Simulation summary

CeAu4Si2 (Cmmm) (-1.5% biaxial strain in the (100) plane) was studied in PBE (remark: doubtful), where its density of states within about 0.2 eV of the Fermi level equals 1.203 states/eV per atom, its spin polarisation near the Fermi level equals 65.39 % and its energy relative to the unstrained cell equals 4.898 meV/atom. RhCu2Al3 (Fmm2) was studied in r2SCAN, where its density of states within about 0.2 eV of the Fermi level equals 0.265 states/eV per atom. Cr$_3$TaCN$_3$ (P3m1) (-1.6% [0001] uniaxial strain) was studied in WC, where its density of states within about 0.2 eV of the Fermi level equals 0.421 states/eV per atom. TiSSe (P3m1) was studied in WC, where its density of states within about 0.2 eV of the Fermi level equals 0.263 states/eV per atom and its mean Fermi velocity equals 3.701 10⁵ m/s. In$_2$GaAs$_2$Sb (P$\bar{3}$m1) (biaxially strained by -1.6% in the (0001) plane) was studied in PBE, where its density of states within about 0.2 eV of the Fermi level equals 0.470 states/eV per atom and its mean in-plane stress, positive in tension equals -1.114 GPa. Within LDA, SnAl$_2$ (Immm) (under 4 GPa) is found to have a density of states within about 0.2 eV of the Fermi level of 0.433 states/eV per atom and a mean Fermi velocity of 14.32 10⁵ m/s. Within LDA, NiW (Pmm2) is found to have a density of states within about 0.2 eV of the Fermi level of 0.900 states/eV per atom. Au$_3$Ag$_2$Sn (C2/m) was studied in PBE (remark: doubtful), where its density of states within about 0.2 eV of the Fermi level equals 0.251 states/eV per atom. Ga$_3$Sb$_2$PAs$_4$ (R3m) was studied in r2SCAN, where its density of states within about 0.2 eV of the Fermi level equals 0.209 states/eV per atom. Zn$_2$Sn$_2$C$_3$ (R3m) was studied in PBE, where its density of states within about 0.2 eV of the Fermi level equals 0.151 states/eV per atom. Within r2SCAN, BaTiGe (P4/nmm) (-0.8% biaxial strain in the (001) plane) is found to have a density of states within about 0.2 eV of the Fermi level of 1.222 states/eV per atom, an energy relative to the unstrained cell of 1.216 meV/atom and a mean in-plane stress, positive in tension of -0.656 GPa. Within PBE+U, Bi$_2$RuFeO$_6$ (Pmm2) (remark: doubtful) is found to have a density of states within about 0.2 eV of the Fermi level of 0.300 states/eV per atom, a spin polarisation near the Fermi level of -13.84 % and a largest spin moment on one atom of 3.975 μB.